Relaxed structures from a DFT study of C on As's site at the As core of the Frank partial of vacancy type in GaAs (F-43m)

They can include metastable forms and reference structures, such as a clean host or a free molecule. Learned potentials proposed many of the starting structures, and made any amorphous part.

The defect in the dipole's cell (As307CGa308, charge +1), relaxed in r2SCAN:
616
Lattice="21.3215 -21.2769 -1.8854 20.0624 21.2769 1.9412 0 0 16.0337" pbc="T T T"
As 23.972 -11.866 0.05
Ga 26.292 -11.038 0.022
As 26.292 -8.581 0.029
Ga 21.7 -7.744 0.046
Ga 28.542 -7.619 0.002
As 33.089 -7.498 0.01
Ga 14.812 -7.389 0.05
Ga 7.853 -6.654 0.046
Ga 35.28 -6.266 0.045
As 21.706 -5.298 0.042
As 28.514 -5.211 0.021
As 14.846 -4.955 0.041
Ga 24.01 -4.537 0.034
As 7.894 -4.185 0.039
Ga 30.558 -3.884 0.035
Ga 10.26 -3.662 -0.034
As 35.281 -3.736 0.048
Ga 3.342 -2.962 0.038
As 24.103 -2.103 0.03
Ga 29.548 -1.699 0.041
Ga 26.37 -1.223 0.019
As 19.108 -18.332 0.097
Ga 21.494 -17.568 0.104
As 21.589 -15.105 0.078
Ga 23.947 -14.328 0.066
Ga 16.947 -14.088 0.077
As 17 -11.62 0.063
Ga 19.346 -10.935 0.062
Ga 12.429 -10.402 0.077
As 19.376 -8.483 0.053
As 12.444 -7.947 0.085
Ga 17.191 -4.32 0.057
Ga 37.638 -2.846 0.057
As 17.248 -1.898 0.072
Ga 19.566 -1.161 0.059
Ga 12.624 -0.709 0.069
As 3.483 -0.475 0.056
As 37.709 -0.348 0.054
Ga 10.952 3.454 0.52
As 12.668 1.64 0.922
Ga 9.581 7.399 1.69
As 14.065 7.71 1.831
As 9.598 9.908 1.793
As 7.408 6.131 1.9
As 16.307 11.028 1.938
Ga 11.725 11.271 1.87
Ga 27.508 -14.3 2.016
As 27.499 -11.803 2.018
Ga 29.739 -10.696 1.95
As 29.788 -8.218 1.997
Ga 25.152 -7.762 2.035
Ga 31.912 -6.819 2.017
As 25.149 -5.311 2.037
Ga 27.411 -4.388 2.021
As 31.9 -4.301 2.029
Ga 13.725 -4.134 2.045
As 4.486 -3.847 2.041
Ga 34.058 -2.939 2.044
As 20.694 -2.01 2.05
As 27.727 -1.956 2.031
As 13.71 -1.727 2.037
Ga 23.002 -1.243 2.041
Ga 16.089 -1.054 2.05
As 34.065 -0.304 2.043
Ga 4.79 0.305 2.037
Ga 31.873 0.996 2.033
As 23.001 1.184 2.039
As 16.251 1.35 2.05
Ga 25.308 1.958 2.031
As 4.985 2.806 2.025
As 32.158 3.48 2.025
Ga 7.4 3.564 2.045
Ga 34.542 4.038 2.027
As 25.304 4.365 2.024
Ga 27.65 4.93 2.022
Ga 20.833 5.318 2.029
As 34.653 6.526 2.015
As 27.724 7.363 2.007
As 20.819 7.754 1.979
Ga 30.103 7.865 2.01
Ga 23.141 8.482 1.992
Ga 16.332 8.579 1.958
As 30.124 10.323 2.001
As 23.181 10.924 1.984
Ga 25.521 11.598 1.991
Ga 18.608 11.869 1.964
As 25.552 14.046 1.982
As 18.634 14.327 1.955
Ga 20.971 15.105 1.969
As 21.036 17.567 1.964
As 22.691 -18.398 2.11
Ga 17.939 -17.477 2.099
As 25.152 -15.143 2.061
As 18.066 -14.996 2.084
Ga 20.429 -14.263 2.083
As 20.48 -11.798 2.068
As 13.547 -11.331 2.071
Ga 22.817 -11.034 2.056
Ga 15.899 -10.711 2.071
As 22.839 -8.576 2.05
As 15.923 -8.262 2.064
As 8.954 -7.57 2.058
Ga 18.269 -7.613 2.061
Ga 11.305 -6.977 2.063
As 18.295 -5.175 2.06
As 11.317 -4.491 2.066
Ga 20.611 -4.446 2.051
Ga 6.871 -3.203 2.053
As 7.131 -0.699 2.059
Ga 38.947 0.464 2.057
Ga 18.539 2.115 2.05
As 18.542 4.538 2.052
Ga 14.021 5.336 2.148
As 11.612 4.742 2.672
As 12.767 1.503 3.409
As 10.848 6.888 3.688
Ga 12.92 8.283 3.874
As 12.902 10.71 3.92
Ga 15.145 11.776 3.943
As 15.15 14.253 3.941
Ga 26.297 -11.044 4.031
As 26.295 -8.585 4.033
As 12.447 -7.936 4.044
Ga 28.538 -7.61 3.997
As 33.082 -7.476 4.037
As 28.512 -5.206 4.018
Ga 24.01 -4.538 4.045
Ga 30.567 -3.897 4.031
As 35.281 -3.735 4.049
Ga 3.343 -2.961 4.038
As 17.249 -1.884 4.039
Ga 29.554 -1.708 4.02
Ga 19.569 -1.158 4.043
Ga 26.366 -1.228 4.044
As 3.491 -0.475 4.018
Ga 1.155 0.405 4.006
As 30.533 0.497 4.041
Ga 35.357 0.521 4.04
Ga 21.876 2.03 4.039
Ga 15.098 2.154 4.004
As 35.62 3.055 4.036
Ga 3.763 3.658 4.008
As 28.736 4.118 4.047
As 21.919 4.463 4.038
Ga 31.124 4.482 4.041
Ga 24.227 5.199 4.044
As 31.21 6.941 4.021
Ga 33.574 7.486 4.022
As 24.263 7.628 3.998
As 17.437 7.797 3.989
Ga 26.606 8.277 3.988
Ga 19.737 8.597 4
As 26.639 10.71 3.989
As 19.746 11.042 3.976
Ga 29.013 11.246 4.002
Ga 22.072 11.798 3.986
As 22.111 14.253 3.976
Ga 24.462 14.958 3.988
Ga 17.467 15.135 3.957
As 17.5 17.605 3.951
Ga 19.866 18.405 3.963
As 19.964 20.884 3.959
As 19.114 -18.331 4.106
Ga 21.503 -17.57 4.113
As 21.601 -15.106 4.086
Ga 23.964 -14.334 4.075
Ga 16.946 -14.092 4.087
As 23.977 -11.87 4.057
As 17 -11.624 4.079
Ga 19.346 -10.934 4.074
Ga 12.435 -10.391 4.06
As 19.375 -8.481 4.07
Ga 21.701 -7.744 4.057
Ga 14.813 -7.371 4.072
Ga 7.853 -6.65 4.067
Ga 35.281 -6.263 4.056
As 21.706 -5.298 4.059
As 14.841 -4.934 4.07
Ga 17.188 -4.309 4.06
As 7.891 -4.178 4.077
Ga 37.637 -2.843 4.066
As 24.098 -2.104 4.052
Ga 12.683 -0.833 4.073
As 37.708 -0.346 4.06
As 26.394 1.153 4.051
As 19.578 1.272 4.071
As 8.555 2.588 4.1
As 15.184 4.539 4.1
Ga 17.46 5.372 4.061
Ga 10.257 -3.662 4.169
Ga 8.227 0.085 4.16
Ga 11.023 3.023 4.306
As 10.334 -1.234 4.791
Ga 28.611 1.827 4.803
Ga 9.558 7.337 5.824
As 9.613 9.87 5.823
Ga 29.725 -10.659 5.946
As 7.36 6.149 5.915
Ga 11.703 11.306 5.927
As 27.5 -11.797 6.035
As 29.78 -8.188 5.994
Ga 25.156 -7.763 6.041
Ga 31.91 -6.803 6.045
As 25.154 -5.312 6.044
Ga 27.417 -4.389 6.027
As 31.897 -4.286 6.043
As 4.461 -3.847 6.05
As 27.748 -1.958 6.032
Ga 4.659 0.341 6.044
Ga 31.933 0.876 6.041
Ga 25.213 1.918 6.044
As 4.957 2.824 6.02
As 32.156 3.417 6.033
Ga 34.529 4.029 6.038
As 25.339 4.347 6.034
Ga 27.671 5.063 6.028
Ga 20.825 5.309 6.047
As 34.652 6.519 6.029
As 13.985 7.534 5.959
As 27.703 7.461 6.015
As 20.86 7.748 6.001
Ga 30.101 7.885 6.018
Ga 16.255 8.526 5.986
Ga 23.172 8.487 6.006
As 30.13 10.338 6.01
As 23.188 10.928 5.993
As 16.283 10.987 5.963
Ga 25.531 11.584 6.001
Ga 18.594 11.848 5.977
As 25.557 14.037 5.995
As 18.624 14.312 5.966
Ga 20.965 15.099 5.977
As 21.035 17.563 5.969
As 22.698 -18.395 6.125
Ga 17.941 -17.477 6.106
As 25.157 -15.138 6.088
As 18.068 -14.996 6.091
Ga 20.43 -14.264 6.087
Ga 27.516 -14.298 6.071
As 20.483 -11.799 6.075
As 13.538 -11.305 6.079
Ga 22.82 -11.035 6.063
Ga 15.895 -10.705 6.083
As 22.844 -8.576 6.058
As 15.915 -8.253 6.083
As 8.969 -7.575 6.068
Ga 18.26 -7.6 6.074
Ga 11.353 -7.093 6.074
As 18.276 -5.158 6.077
As 11.405 -4.663 6.078
Ga 20.597 -4.443 6.063
Ga 13.743 -4.025 6.071
Ga 6.825 -3.174 6.076
Ga 34.073 -2.951 6.055
As 20.647 -2.007 6.069
As 13.871 -1.586 6.056
Ga 22.965 -1.248 6.054
Ga 16.214 -1.019 6.062
As 6.915 -0.639 6.105
As 34.126 -0.333 6.052
Ga 38.958 0.463 6.065
As 22.928 1.18 6.058
As 16.112 1.387 6.091
Ga 18.436 2.127 6.06
Ga 7.372 3.611 6.064
As 18.526 4.551 6.08
Ga 14.003 5.097 6.143
As 12.056 3.525 6.494
As 10.371 -1.195 7.314
Ga 28.612 1.834 7.275
Ga 12.693 -0.518 7.921
As 10.729 6.881 7.874
As 12.891 10.672 7.942
Ga 26.293 -11.036 8.045
As 26.294 -8.579 8.044
Ga 28.538 -7.608 8.012
As 28.513 -5.202 8.028
Ga 24.012 -4.538 8.05
Ga 30.558 -3.88 8.039
Ga 10.269 -3.619 7.979
Ga 29.546 -1.696 8.049
Ga 26.369 -1.226 8.034
Ga 8.335 0.198 7.98
Ga 1.16 0.409 8.045
As 30.532 0.504 8.04
As 26.397 1.155 8.032
As 35.623 3.054 8.041
Ga 3.774 3.664 8.025
As 28.736 4.128 8.016
Ga 31.126 4.485 8.021
Ga 24.225 5.197 8.023
As 31.211 6.945 8.021
Ga 33.572 7.504 8.026
As 24.26 7.627 8.023
As 17.459 7.812 7.986
Ga 12.868 8.22 8.006
Ga 26.603 8.274 8.039
Ga 19.754 8.604 7.997
As 26.637 10.708 8.017
As 19.753 11.047 7.985
Ga 29.009 11.245 8.015
Ga 15.129 11.766 7.968
Ga 22.076 11.801 7.994
As 15.146 14.25 7.953
As 22.109 14.255 7.985
Ga 24.457 14.959 7.993
Ga 17.465 15.136 7.967
As 17.503 17.608 7.959
Ga 19.875 18.411 7.972
As 19.993 20.89 7.967
As 19.113 -18.331 8.114
Ga 21.5 -17.567 8.121
As 21.591 -15.105 8.094
Ga 23.948 -14.328 8.085
Ga 16.95 -14.087 8.094
As 23.974 -11.866 8.067
As 17.003 -11.618 8.086
Ga 19.349 -10.931 8.079
Ga 12.431 -10.392 8.095
As 19.377 -8.478 8.074
As 12.444 -7.933 8.106
Ga 21.703 -7.742 8.063
As 33.089 -7.482 8.06
Ga 14.802 -7.343 8.083
Ga 7.86 -6.64 8.066
Ga 35.28 -6.259 8.072
As 21.707 -5.296 8.064
As 14.823 -4.895 8.09
Ga 17.174 -4.282 8.084
As 7.908 -4.167 8.057
As 35.281 -3.731 8.067
Ga 3.349 -2.95 8.056
Ga 37.639 -2.843 8.075
As 24.1 -2.103 8.05
As 17.212 -1.855 8.118
Ga 19.541 -1.148 8.086
As 3.498 -0.463 8.075
As 37.711 -0.346 8.071
Ga 35.36 0.522 8.063
As 19.537 1.282 8.075
Ga 21.846 2.03 8.068
As 8.572 2.832 8.101
As 21.917 4.463 8.054
Ga 17.437 5.394 8.094
Ga 15.021 2.159 8.162
As 15.17 4.557 8.18
As 12.61 1.894 8.347
Ga 10.637 4.417 8.31
Ga 9.532 7.618 9.845
As 9.541 10.059 9.887
Ga 29.685 -10.593 10.022
As 29.76 -8.138 10.037
Ga 31.898 -6.769 10.044
Ga 27.414 -4.387 10.037
As 31.889 -4.262 10.047
As 27.732 -1.956 10.042
Ga 31.875 0.999 10.048
Ga 25.296 1.957 10.048
As 32.16 3.482 10.04
Ga 34.545 4.039 10.042
As 25.303 4.364 10.044
Ga 27.648 4.932 10.04
As 7.406 6.213 9.984
As 34.656 6.528 10.031
As 27.725 7.366 10.025
As 20.822 7.757 10.031
Ga 30.104 7.869 10.028
Ga 23.144 8.486 10.025
Ga 16.351 8.585 9.995
As 30.127 10.327 10.019
As 23.186 10.929 10.003
As 16.311 11.033 9.98
Ga 11.726 11.296 9.966
Ga 25.526 11.606 10.01
Ga 18.611 11.875 9.985
As 25.559 14.055 10
As 18.637 14.332 9.975
Ga 20.975 15.112 9.987
As 21.042 17.573 9.982
As 22.69 -18.396 10.134
Ga 17.941 -17.479 10.115
As 25.132 -15.138 10.095
As 18.066 -14.998 10.099
Ga 20.427 -14.264 10.098
Ga 27.474 -14.283 10.07
As 20.481 -11.799 10.083
As 27.482 -11.78 10.059
As 13.549 -11.325 10.087
Ga 22.817 -11.034 10.072
Ga 15.898 -10.696 10.087
As 22.842 -8.576 10.066
As 15.918 -8.24 10.084
Ga 25.153 -7.761 10.052
As 8.963 -7.557 10.074
Ga 18.266 -7.597 10.078
Ga 11.311 -6.942 10.079
As 25.152 -5.31 10.053
As 18.284 -5.156 10.08
As 11.318 -4.45 10.083
Ga 20.603 -4.437 10.069
Ga 13.697 -3.951 10.066
As 4.502 -3.828 10.057
Ga 6.89 -3.161 10.063
Ga 34.057 -2.924 10.061
As 20.676 -2 10.074
As 13.61 -1.511 10.067
Ga 22.99 -1.24 10.059
Ga 16.023 -0.991 10.103
As 7.181 -0.639 10.065
As 34.068 -0.297 10.059
Ga 4.816 0.326 10.054
Ga 38.951 0.466 10.073
As 22.984 1.187 10.061
Ga 18.447 2.122 10.091
As 4.975 2.83 10.053
Ga 7.369 3.645 10.088
As 18.53 4.547 10.089
Ga 20.823 5.32 10.059
As 14.096 7.695 10.052
As 16.14 1.408 10.173
Ga 14.007 5.305 10.191
As 11.579 4.793 10.674
As 10.97 6.992 11.707
As 12.595 1.709 11.758
Ga 28.52 -7.582 12.042
As 33.075 -7.438 12.05
Ga 29.549 -1.696 12.041
As 3.498 -0.47 12.028
Ga 1.16 0.407 12.021
Ga 3.76 3.663 12.039
As 31.214 6.944 12.037
Ga 33.578 7.489 12.037
As 24.269 7.629 12.023
Ga 26.61 8.281 12.008
Ga 19.697 8.6 12.04
As 12.945 10.665 11.975
As 26.644 10.716 12.007
As 19.747 11.045 11.995
Ga 29.019 11.257 12.019
Ga 15.143 11.79 11.993
Ga 22.073 11.802 12.004
As 15.156 14.264 11.962
As 22.117 14.26 11.993
Ga 24.47 14.972 12.005
Ga 17.47 15.14 11.978
As 17.503 17.609 11.969
Ga 19.869 18.409 11.98
As 19.969 20.887 11.974
As 19.111 -18.333 12.125
Ga 21.497 -17.572 12.134
As 21.586 -15.108 12.107
Ga 23.942 -14.332 12.099
Ga 16.946 -14.093 12.1
As 23.964 -11.868 12.08
As 17.001 -11.625 12.088
Ga 26.278 -11.034 12.061
Ga 19.347 -10.934 12.086
Ga 12.438 -10.382 12.075
As 26.286 -8.576 12.06
As 19.377 -8.482 12.079
As 12.446 -7.925 12.056
Ga 21.702 -7.743 12.071
Ga 14.8 -7.324 12.078
Ga 7.852 -6.645 12.078
Ga 35.281 -6.244 12.07
As 21.709 -5.298 12.069
As 28.502 -5.184 12.052
As 14.814 -4.87 12.068
Ga 24.013 -4.538 12.06
Ga 17.172 -4.288 12.081
As 7.889 -4.172 12.085
Ga 30.559 -3.88 12.055
As 35.281 -3.721 12.065
Ga 3.344 -2.958 12.052
Ga 37.639 -2.838 12.081
As 24.103 -2.105 12.063
As 17.212 -1.865 12.067
Ga 26.372 -1.227 12.058
Ga 19.539 -1.145 12.064
As 37.71 -0.342 12.074
As 30.536 0.503 12.057
Ga 35.359 0.524 12.056
As 26.4 1.153 12.061
As 19.539 1.285 12.097
Ga 21.848 2.031 12.059
As 8.55 2.646 12.126
As 35.621 3.057 12.052
As 28.739 4.123 12.062
As 21.915 4.463 12.062
Ga 31.127 4.485 12.057
Ga 24.224 5.198 12.064
Ga 17.412 5.394 12.078
As 17.387 7.816 12.059
Ga 10.251 -3.644 12.19
Ga 12.644 -0.624 12.222
Ga 8.256 0.123 12.198
Ga 14.917 2.219 12.16
As 15.121 4.611 12.205
Ga 13.173 8.227 12.268
Ga 10.95 3.318 12.545
As 10.324 -1.233 12.847
Ga 28.615 1.832 12.816
Ga 9.561 7.389 13.725
As 9.605 9.925 13.83
As 7.379 6.152 13.938
Ga 11.71 11.356 13.92
Ga 29.725 -10.666 13.958
As 29.778 -8.192 14.021
As 32.157 3.418 14.05
As 25.345 4.346 14.048
Ga 27.675 5.066 14.045
As 34.652 6.519 14.045
As 27.711 7.463 14.032
C 14.096 7.661 13.974
As 20.848 7.745 14.021
Ga 30.108 7.889 14.034
Ga 15.967 8.43 13.993
Ga 23.162 8.486 14.024
As 30.134 10.343 14.026
As 16.276 10.928 13.976
As 23.185 10.926 14.009
Ga 25.529 11.584 14.017
Ga 18.571 11.824 13.992
As 25.556 14.038 14.011
As 18.619 14.296 13.981
Ga 20.959 15.093 13.992
As 21.036 17.56 13.984
As 22.694 -18.399 14.145
Ga 17.937 -17.479 14.124
As 25.146 -15.143 14.101
As 18.063 -14.998 14.109
Ga 20.423 -14.264 14.107
Ga 27.501 -14.306 14.062
As 20.477 -11.8 14.092
As 27.497 -11.802 14.051
As 13.537 -11.306 14.093
Ga 22.812 -11.032 14.083
Ga 15.894 -10.707 14.087
As 22.839 -8.575 14.076
As 15.915 -8.256 14.071
Ga 25.149 -7.757 14.064
As 8.967 -7.576 14.081
Ga 18.262 -7.608 14.082
Ga 11.352 -7.096 14.09
Ga 31.898 -6.783 14.056
As 25.152 -5.307 14.065
As 18.281 -5.17 14.077
As 11.403 -4.669 14.09
Ga 20.599 -4.446 14.072
Ga 27.413 -4.38 14.06
As 31.891 -4.269 14.064
Ga 13.737 -4.009 14.103
As 4.451 -3.859 14.065
Ga 6.814 -3.19 14.081
Ga 34.072 -2.944 14.072
As 20.653 -2.011 14.069
As 27.75 -1.952 14.06
As 13.837 -1.564 14.139
Ga 22.97 -1.25 14.063
Ga 16.185 -1.014 14.107
As 6.892 -0.664 14.095
As 34.127 -0.329 14.068
Ga 4.649 0.337 14.065
Ga 38.957 0.462 14.082
Ga 31.935 0.878 14.059
As 22.937 1.177 14.059
As 16.073 1.393 14.15
Ga 25.221 1.917 14.052
Ga 18.408 2.139 14.101
As 4.963 2.822 14.056
Ga 7.386 3.605 14.074
Ga 34.529 4.03 14.054
As 18.499 4.559 14.095
Ga 20.805 5.306 14.064
Ga 14.067 5.67 14.136
As 11.685 4.738 14.607
Ga 28.615 1.833 15.289
As 10.318 -1.229 15.367
As 10.943 6.919 15.641
Ga 13.121 8.256 15.606
As 12.936 10.685 15.897
Ga 15.147 11.794 15.945
Ga 8.249 0.11 16.012
As 26.4 1.158 16.047
Ga 3.768 3.658 16.045
As 28.738 4.127 16.031
Ga 31.127 4.485 16.038
Ga 24.228 5.197 16.034
As 31.213 6.944 16.037
Ga 33.573 7.503 16.042
As 24.265 7.626 16.032
As 17.381 7.801 15.954
Ga 19.691 8.587 15.992
As 26.636 10.707 16.032
As 19.74 11.033 15.998
Ga 29.008 11.245 16.029
Ga 22.064 11.789 16.009
As 22.1 14.244 16
As 15.155 14.269 15.961
Ga 24.448 14.949 16.008
Ga 17.472 15.143 15.978
As 17.507 17.613 15.973
Ga 19.876 18.412 15.986
As 19.993 20.89 15.98
Ga 1.151 0.405 16.062
As 30.533 0.502 16.057
Ga 35.359 0.52 16.082
As 19.579 1.269 16.066
Ga 21.877 2.027 16.073
As 8.58 2.643 16.11
As 35.619 3.052 16.06
As 21.923 4.46 16.059
As 15.08 4.621 16.118
Ga 17.397 5.382 16.115
Ga 26.607 8.274 16.053
Ga 15.006 2.223 16.198
